First-principles data

Q: What does SevenNet-l3i5 (machine-learned potential) give for the tetragonal GaIn₂Mg(110) surface (space group I4̄m2) (film thickness 6.6 Å)?
A: The surface energy γ is 0.37 J m-2.

Task: estimate the mBEEF result for the monoclinic LaN₃NbZr(100) surface (space group P2₁/m) (film thickness 11.2 Å) (remark: doubtful: it includes the strain energy of another functional's geometry).
Answer: surface energy γ 1.96 J m-2

Q: What does DFT-r2SCAN give for the rhombohedral Cu₂Ru₃TaTi₄(112̄0) surface (space group R3m) (film thickness 6.5 Å)?
A: The surface energy γ is 2.17 J m-2.

Task: estimate the rMS-RPBEl result for the tetragonal Mo₂NiRh(100) surface (space group I4/mmm) (film thickness 3.7 Å) (remark: doubtful: it includes the strain energy of another functional's geometry).
Answer: surface energy γ 2.61 J m-2

Task: estimate the DFT (LDA) result for the NiAs-type niobium monosulfide(101̄0) surface (space group P6₃/mmc) (film thickness 16.9 Å) (remark: doubtful: it includes the strain energy of another functional's geometry).
Answer: surface energy γ 1.23 J m-2

Q: What does HISS give for the (100) surface of Cs2NiBr5 (space group I4mm) (11.3 Å film) (remark: doubtful: it includes the strain energy of another functional's geometry)?
A: The surface energy γ is 0.10 J m-2.

Q: What does DFT-r2SCAN give for the orthorhombic Ba₂O₅RbTa(100) surface (space group Immm) (film thickness 8.1 Å)?
A: The surface energy γ is 0.66 J m-2.

Task: estimate the r2SCAN+SOC result for the orthorhombic Hf₃Se(110) surface (space group Cmcm) (film thickness 10.1 Å) (remark: doubtful: it includes the strain energy of another functional's geometry).
Answer: surface energy γ 1.76 J m-2

Q: What does MACE-MPA-0 (machine-learned potential) give for the rhombohedral AgPd₂Sn₄(101̄1) surface (space group R3̄m) (film thickness 7.5 Å)?
A: The surface energy γ is 0.56 J m-2.

Task: estimate the MACE-MPA-0 (machine-learned potential) result for the tetragonal Mg₄Sr₅Zn(101) surface (space group P4/mmm) (film thickness 8.0 Å).
Answer: surface energy γ 0.43 J m-2

Task: estimate the MEAM (force field) result for the (0001) surface of MnCo3 (space group R-3m) (15.8 Å film).
Answer: surface energy γ 1.76 J m-2

Task: estimate the SOGGA result for the orthorhombic Ba₅In₂Zn(010) surface (space group Pbam) (film thickness 14.1 Å) (remark: doubtful: it includes the strain energy of another functional's geometry).
Answer: surface energy γ 0.39 J m-2